Computed values

Task: estimate the HSE03 result for BiSbTe3 in #160 (+1.5% [11-20]/[1-100] shear strain) (remark: doubtful: it includes the strain energy of another functional's geometry).
Answer: strain energy 0.781 meV atom⁻¹

Task: estimate the GFN1-xTB (tight binding) result for CoNiSi4 in C2/m (+3% uniaxial strain along [001], other dimensions held).
Answer: strain energy 5.604 meV atom⁻¹ and uniaxial stress (tension positive) 3.728 GPa

Task: estimate the DFT-PBE result for Ga2PAs in Cm (+4.5% biaxial strain in the (001) plane, other dimensions held).
Answer: strain energy 40.56 meV atom⁻¹ and average in-plane stress (tensile positive) 5.976 GPa

Q: What does DFT-PBEsol give for GeSi15 in Amm2 (-1.6% biaxial strain in the (010) plane)?
A: The strain energy is 6.648 meV atom⁻¹ and the average in-plane stress (tensile positive) is -3.319 GPa.

Task: estimate the DFT-PBEsol result for VCoSi in #62 ((001) in-plane biaxial strain of -1.5%).
Answer: strain energy 6.740 meV atom⁻¹ and average in-plane stress (tensile positive) -6.312 GPa

Q: What does MACE-MPA-0 (machine-learned potential) give for Y3Sc2AlN6 in #156 ((0001) in-plane biaxial strain of -2%)?
A: The strain energy is 13.63 meV atom⁻¹ and the average in-plane stress (tensile positive) is -8.884 GPa.

Q: What does PET-OMat-S (machine-learned potential) give for MnPtNi2 in Pmmm (-0.5% uniaxial strain along [001])?
A: The strain energy is 0.203 meV atom⁻¹ and the uniaxial stress (tension positive) is -1.026 GPa.

Task: estimate the PET-MAD-S 1.6 (machine-learned potential) result for HT-lithium cobaltate (-1.5% biaxial (11-20) strain at constant perpendicular cell length).
Answer: strain energy 4.153 meV atom⁻¹ and average in-plane stress (tensile positive) -5.717 GPa

Q: What does PET-OMat-S (machine-learned potential) give for MnFe2Ni9 in #164 (+4.5% biaxial (0001) strain at constant perpendicular cell length)?
A: The strain energy is 55.78 meV atom⁻¹ and the average in-plane stress (tensile positive) is 15.99 GPa.

Task: estimate the PET-OMAD-S (machine-learned potential) result for ordered Ga0.25Al0.75As0.25Sb0.75 in #8 ((100) in-plane biaxial strain of +1%).
Answer: strain energy 1.935 meV atom⁻¹ and average in-plane stress (tensile positive) 1.123 GPa

Q: What does revPBE give for cubic lanthanum(III) hydride (+1% strain applied along the [110] axis)?
A: The strain energy is 0.221 meV atom⁻¹ and the uniaxial stress (tension positive) is 0.704 GPa.

Task: estimate the SevenNet-0 (machine-learned potential) result for tetragonal zircon bismuth orthovanadate in #141 (uniaxial ε_[110] = +2.4%, ε_⊥ = 0).
Answer: strain energy 3.274 meV atom⁻¹ and uniaxial stress (tension positive) 2.885 GPa

Q: What does PET-MAD-S 1.6 (machine-learned potential) give for In2GaAs3 in Cc (+4.5% shear strain between [001] and [010])?
A: The strain energy is 5.669 meV atom⁻¹ and the shear stress σ_s is 1.508 GPa.

Q: What does DFT-PBE give for wurtzite beryllium monoxide in #186 ((0001) in-plane biaxial strain of -0.5%)?
A: The strain energy is 0.980 meV atom⁻¹ and the average in-plane stress (tensile positive) is -4.824 GPa.

Task: estimate the PBE+D3(BJ) result for TaWSe4 in C2/m (+1.5% biaxial strain in the (100) plane).
Answer: strain energy 5.793 meV atom⁻¹ and average in-plane stress (tensile positive) 3.015 GPa

Task: estimate the r2SCAN+D3(BJ) result for WMo3SeTe7 in Pm (+1.6% biaxial strain in the (001) plane) (remark: doubtful).
Answer: strain energy 5.578 meV atom⁻¹

Task: estimate the DFT (LDA) result for luzonite-type In0.25Ga0.75As ((001) in-plane biaxial strain of +2.4%) (remark: doubtful: it includes the strain energy of another functional's geometry).
Answer: strain energy 11.31 meV atom⁻¹

Task: estimate the PBE+D3(BJ) result for WMo2ReS8 in #44 ((010) in-plane biaxial strain of +2.4%).
Answer: strain energy 13.02 meV atom⁻¹ and average in-plane stress (tensile positive) 4.915 GPa

Task: estimate the DFT-PBE result for ordered KTa0.5Nb0.5O3 in #123 (uniaxial ε_[001] = +2.4%, ε_⊥ = 0).
Answer: strain energy 8.524 meV atom⁻¹ and uniaxial stress (tension positive) 8.364 GPa

Q: What does DFT-PBEsol give for a two-dimensional crystal of ordered GaSe0.5S0.5 (biaxially strained in plane by +1.5%)?
A: The strain energy is 3.546 meV atom⁻¹ and the average in-plane stress (tensile positive) is 1.415 N/m.

Task: estimate the PW91 result for ordered Si0.5Sn0.5 in #44 (+2.4% biaxial (001) strain at constant perpendicular cell length).
Answer: strain energy 12.03 meV atom⁻¹ and average in-plane stress (tensile positive) 2.652 GPa

Task: estimate the PET-OMAD-S (machine-learned potential) result for TiNb2CN2 in #44 (+0.75% strain applied along the [001] axis).
Answer: strain energy 0.646 meV atom⁻¹ and uniaxial stress (tension positive) 2.604 GPa

Q: What does SCAN give for In4Al2P5Sb in Pm (-4.5% uniaxial strain along [001]) (remark: doubtful: it includes the strain energy of another functional's geometry)?
A: The strain energy is 19.93 meV atom⁻¹.

Q: What does DFT (r2SCAN) give for KBiHf2O6 in #25 (-1.5% strain applied along the [010] axis)?
A: The strain energy is 2.406 meV atom⁻¹ and the uniaxial stress (tension positive) is -3.554 GPa.

Task: estimate the MEAM (force field) result for Fe2CoNi in #187 ((11-20) in-plane biaxial strain of +2%).
Answer: strain energy 8.684 meV atom⁻¹ and average in-plane stress (tensile positive) 6.031 GPa

Q: What does PET-OMAD-S (machine-learned potential) give for YSc2Al3N6 in #12 ((001) in-plane biaxial strain of -1%)?
A: The strain energy is 3.026 meV atom⁻¹ and the average in-plane stress (tensile positive) is -4.757 GPa.

Task: estimate the TPSS result for Al2NP in R3m (-2.4% biaxial strain in the (0001) plane).
Answer: strain energy 12.24 meV atom⁻¹ and average in-plane stress (tensile positive) -5.490 GPa

Q: What does GFN1-xTB (tight binding) give for Al2PAs in R3m (+3% uniaxial strain along [0001], other dimensions held)?
A: The strain energy is 7.358 meV atom⁻¹ and the uniaxial stress (tension positive) is 3.566 GPa.

Task: estimate the DFT-PBEsol result for Ge2SnSiO8 in Immm (-2.4% biaxial strain in the (010) plane, other dimensions held) (remark: doubtful).
Answer: strain energy 25.05 meV atom⁻¹

Q: What does PET-OMAD-S (machine-learned potential) give for TaWN2 in #156 ((0001) in-plane biaxial strain of -0.8%)?
A: The strain energy is 1.745 meV atom⁻¹ and the average in-plane stress (tensile positive) is -2.854 GPa.

Task: estimate the DFT-PBE result for KLiTa2O6 in Pmm2 (-0.8% uniaxial strain along [010]).
Answer: strain energy 0.870 meV atom⁻¹ and uniaxial stress (tension positive) -2.522 GPa

Q: What does rigid-ion Morse (force field) give for Ba2SnTiO6 in P4/mmm (+1.5% biaxial strain in the (001) plane)?
A: The strain energy is 4.695 meV atom⁻¹ and the average in-plane stress (tensile positive) is 3.640 GPa.